Q: What does transition-state theory on optB88-vdW//r2SCAN+rVV10 give for the reaction O-[C4H12NSi]* + WCl5 → O-WCl4* + [C4H12NSi]Cl at a full inhibitor layer of bis(dimethylamino)dimethylsilane (bound by SiMe2(NMe2)2 + H* → SiC4H12N* + C2H7N; 2.1 per nm²), less one molecule per cell, on a-SiO2 with a surface OH coverage of 4.1 per nm² (1.45 nm² periodic slab, gas held at 10 Pa) (remark: not checked against measurements; one patch of a glass that a learned potential made; the reference layer relaxed to a lower form; the slab has a lower form; with estimated vibrations)?
A: The log10 of the first-order rate constant for reaction of the adsorbed species, in s⁻¹, at 400 °C is -2.8.

Q: What does transition-state theory on rev-vdW-DF2//r2SCAN+rVV10 give for the reaction [C2H3O2]* + Mo(NMe2)4 → NMe2* + [C2H3O2]Mo(NMe2)3 (Mo(NMe2)4 = tetrakis(dimethylamido)molybdenum) at a full inhibitor layer of acetic acid (bound by AcOH + NH2* → C2H3O2* + NH3; 4.3 per nm²) on a-Si3N4 with an areal density of 4.3 per nm² for NH2 and 4.3 per nm² for NH (1.16 nm² periodic slab, gas held at 10 Pa) (remark: not checked against measurements; its edge-sharing tetrahedra may be unusually reactive; one patch of a glass that a learned potential made; the slab has a lower form; with estimated vibrations)?
A: The log10 of the first-order rate constant for reaction of the adsorbed species, in s⁻¹, at 250 °C is -10.5.